compound & symmetry & system & method & remark & total magnetization of the cell [Bohr magnetons] & highest spin moment of any atom [Bohr magnetons] \\
\hline
Ni2GeO4 & Fd-3m & Rh substituting for Ge, 1 in 4 & DFT-PBEsol & doubtful & 11 & 1.440 \\